Rh on Ga's site in CuAu-I ordered InGaAs2 in P-4m2 (net spin 1 μB at charge +1 and 2 μB at charge 0) was studied in DD-r2SCAN (remark: the spin is unsure; such values missed their lab check), where its E_rel (q = +1, from the q = 0 geometry) equals 0.12 eV, its Huang–Rhys S of the final charge state +1 after a vertical transition at the geometry of charge state 0 equals 9.1, its 1D effective phonon energy ħΩ, charge +1, +1/0 CCD equals 12 meV, its E_rel (q = 0, from the q = +1 geometry) equals 0.13 eV, its Huang–Rhys S of the final charge state 0 after a vertical transition at the geometry of charge state +1 equals 9.6 and its 1D effective phonon energy ħΩ, charge 0, +1/0 CCD equals 12 meV. the polar Pca2₁ phase of HfO2 with 6.25 cat.% Sr and compensating vacancies on 3.12% of O sites (uniform cation-plane-crossing switching path through Pbcm (oxygen crosses), (111) film, ε_biax = +2%, one quasirandom Hf30Sr2O62 cell) was studied in HSE06 on r2SCAN+rVV10 geometries (remark: the polar phase is strongly distorted), where its theoretical band gap (at the transition state) equals 5.02 eV. Within PBEsol on r2SCAN geometries, vacancy-mediated migration of Ir in NbN in P-6m2 (replacing niobium, with a niobium-site vacancy as its partner) (remark: the same calculation in r2SCAN missed its lab check) is found to have an activation energy of diffusion at a fixed vacancy concentration of 2.11 eV. Within RPBE//rev-vdW-DF2, the reaction NiCp(NO)* → Ni(cyclo[CCHCHCHCH])(NO)* + H* on Ni-terminated δ-Ni2Si(100) (axes b < a < c) precovered with 5.7 CH3 per nm² (lateral cell area: 1.05 nm²) (remark: the layer rearranges into a higher form than its reference, and a lower one may exist; it binds differently on the clean surface) is found to have a change in transition-state energy from the clean surface, with both energies relative to the gas of 1.70 eV. Within CCSD(T)//ωB97X-D3(BJ), the gas-phase ion-pair formation e⁻ + Mg(iPr)2 → Mg(iPr)⁻ + iPr⁺ + e⁻ (remark: not checked against measurements) is found to have an E_th (thermochemical, 0 K) of 8.59 eV. Within G0W0 from r2SCAN + r2SCAN relaxation energies, Sn replacing Mg in Al2MgO4 spinel in Fd-3m (remark: the host's gap may be too narrow; not converged with the cell's size; not checked against measurements) is found to have a (+1/+2) thermodynamic transition level above the valence band edge of 4.82 eV and a (0/+1) thermodynamic transition level above the valence band edge of 5.26 eV. Within rev-vdW-DF2, the band of the Hf-O stretch of O bonded to Hf and Ta (one mode per cell) at the reacting site after the step Ta-O-H* + HfCl4 → Ta-O-HfCl3* + HCl (earlier: TaCl5 binds at O-H and loses Cl as HCl, then H2O replaces the grafted group's Cl with OH, releasing HCl (four times)) on (101) surface of α-cristobalite SiO2 with 4.9 Q³ silanols/nm² (A_cell = 1.6 nm²) (remark: not checked against measurements; the product may have lower forms) is found to have an infrared intensity per cell for polarization perpendicular to the surface of 53 km/mol. Within DD-RSH-CAM, K replacing Al in YAG (Al5Y3O12) in Ia-3d (Wyckoff 16a site, 6-fold coordinated by O, mean neighbour distance 1.92 Å) (remark: this charge state isn't settled) is found to have a shortest K–O bond length, q = +4 of 2.34 angstrom and a displacement of K from the lattice site in charge state +4 of 1.00 angstrom. Within PBEsol on r2SCAN geometries, dissolved K in Ta in Im-3m (remark: the same calculation in r2SCAN missed its lab check on differences between solutes; may not be converged with the cell's size; this route is in doubt) is found to have an equilibrium E_a for diffusion via vacancies, from the ground-state site of 3.04 eV. Within RPBE on r2SCAN geometries, P on Ni's site in amorphous Ni60Nb40 (mean over sites) (remark: not checked against measurements; a learned potential made the glass; only 2 sites gave a value) is found to have a substitutional defect formation energy (bulk P and bulk Ni reservoirs) of -1.26 eV. Within DFT (r2SCAN), interstitial H next to interstitial H in α-SnO in P4/nmm (charge +2, C1 symmetry, local vibrational mode: the highest of 6, mainly a stretch of O-H) (remark: the structure may be metastable in r2SCAN) is found to have a fraction of the mode's kinetic energy on the defect H atom that is closer to its nearest O of 0.94, a modal KE fraction (O neighbour, 0.98 Å from defect H) of 0.06 and a vibration angle from the c-axis for the defect H atom that is closer to its nearest O neighbor of 40 deg. the surface obtained from bare rutile GeO2(110) by removing 2.8 O per nm² and incorporating 2 Br for every O lost (A = 1.07 nm² per surface cell) was studied in rev-vdW-DF2//r2SCAN+rVV10 (remark: sensitive to the slab's thickness), where its modification-induced vacuum level shift, measured against the potential deep inside the slab equals -0.28 eV. An ordered monolayer of the carboxylic acid C13H26O2 (R-COOH → RCOO* + H*, R = dodecyl, H* on a surface anion) on bare rutile TiO2(110) (packing density 2.61 molecules/nm², 1 per supercell) was studied in rev-vdW-DF2 (remark: sensitive to the slab's thickness), where its N_gauche in the tails equals 0 per cell, its number of adsorbate–surface bonds averaged over the molecules equals 2 per molecule and its avg. bond length, adsorbate O to substrate Ti equals 2.07 angstrom. Within r2SCAN+rVV10, the band of the antisymmetric Mo-F stretch of F bonded to Mo (one mode per cell) at the reacting site after the step MoF6 → MoF5* + F* on bare monoclinic HfO2(-111) (1.3 nm² cell) (remark: such values missed their lab check in r2SCAN+rVV10; other bonds also changed, which the equation doesn't show; the product may have lower forms) is found to have a harmonic normal-mode frequency of 633 cm-1. An O atom (bonded to 1 In and 2 Ga; 2.60 Å from the defect) at an O vacancy (charge +2; the missing O was bonded to 1 In and 2 Ga; nearest metals Ga at 1.8 Å, Ga at 2.3 Å, In at 2.5 Å, In at 3.1 Å and In at 3.4 Å) in amorphous indium-gallium oxide (1:1 In:Ga) was studied in HSE06 on r2SCAN geometries (remark: such values missed their lab check; a learned potential made the glass), where its ¹⁷O QCC (C_Q) equals 5.59 MHz. Na replacing Al in α-Al2O3 (total magnetization (μB): 3 for q = +1, 2 for q = 0) was studied in DD-r2SCAN (remark: the spin is unsure; from an extrapolated curve; such barriers missed their lab check, and real ones can be far lower), where its classical hole capture barrier at charge 0 from the configuration coordinate diagram equals 0.02 eV. Within r2SCAN with semicore states, a Zn atom (bonded to 4 O at 1.90 to 2.06 Å) in amorphous indium-zinc oxide (1:2 In:Zn) (no defects, quench #4) (remark: such values missed their lab check; a learned potential made the glass) is found to have an electric quadrupole interaction constant C_Q(⁶⁷Zn) of -19.0 MHz. An O atom (bonded to 2 Ga and 1 Zn; 2.53 Å from the defect) at interstitial H (charge -1; as a hydroxyl; nearest metals Ga at 2.4 Å, Zn at 2.4 Å, Zn at 2.5 Å, Ga at 3.0 Å and Ga at 3.4 Å) in amorphous gallium-zinc oxide (2:1 Ga:Zn) was studied in HSE06 on r2SCAN geometries (remark: such values missed their lab check; a learned potential made the glass; metals trap two of the electrons; includes a lasting rearrangement of the glass), where its ¹⁷O QCC (C_Q) equals 3.36 MHz. An In atom (bonded to 5 O; 3.78 Å from the defect) at an O vacancy holding one H (charge -1; as H on metal; the missing O was bonded to 1 In and 2 Ga; nearest metals Ga at 1.7 Å, Ga at 1.8 Å, In at 2.4 Å, Zn at 2.8 Å and Zn at 3.2 Å) in amorphous InGaZnO4 was studied in HSE06 on r2SCAN geometries (remark: such values missed their lab check, which had only other elements; a learned potential made the glass; metals trap two of the electrons, and in HSE06 such forms are almost never as stable as charge +1), where its nuclear quadrupole interaction constant C_Q(¹¹⁵In) equals 232 MHz. O absorbed interstitially just under the (111) surface of Rh (most favorable subsurface site in the top 2.15 Å for the most weakly adsorbed atom at a coverage of 14.2 O atoms per nm² (8 per supercell), the rest left on the surface) was studied in RPBE on rescaled rev-vdW-DF2 geometries (remark: the same calculation in rev-vdW-DF2 missed its lab check on pure metals), where its energy relative to the O adatom equals 1.39 eV. Within DFT (r2SCAN), the (100) surface of FeAl in Pm-3m (17.0 Å slab, cut between atomic planes 1.42 Å apart, with Fe outermost on one side and Al on the other, reconstructed in a cell of 5.68 × 5.68 Å, on the side cut with Fe outermost, for the Al atom 1.10 Å below the outermost atom) (remark: a lower, probably false magnetic state was set aside) is found to have a Bader effective charge Q of 1.30 e and a minimum Al-Fe distance of 2.573 angstrom. Within RPBE//r2SCAN+rVV10, a neutral B atom on Al's site in bare AlN(10-10) (lateral cell area of 1.23 nm²) (remark: r2SCAN+rVV10 missed its lab check) is found to have a surface segregation energy from the 6th atomic layer, negative if favorable of -2.20 eV, a segregation energy from the sixth atomic layer to the second atomic layer, negative if favourable of -0.53 eV, an E_seg(6→3), negative = favourable of -0.13 eV and a segregation energy from layer 6 to layer 4, negative if favorable of -0.10 eV. a vacancy on an As site with O incorporated, near the interface of Al2O3 on In0.5Ga0.5As(001) with As termination (1.1 Å below the upper Al2O3/As-terminated In0.5Ga0.5As(001) interface (interface 1), in the In0.5Ga0.5As) was studied in hybrid DFT (HSE06) (remark: one site in one model; one charge is only metastable; this method missed its lab check), where its thermodynamic charge transition level ε(+1/0) referenced to the In0.5Ga0.5As valence band maximum equals 1.03 eV. Within DFT (r2SCAN), a Ge vacancy near the interface of SiO2 on Si0.5Ge0.5(001) strained to Si (9.0 Å into the Si0.5Ge0.5 from interface 2, at a site bonded to 2 Ge + 2 Si, Fermi level at the VBM of Si0.5Ge0.5, against Ge) (remark: one site in one model; a nearby site is lower; a lower state of another sort isn't counted; not checked against measurements) is found to have a formation energy, charge state 0 of 3.23 eV.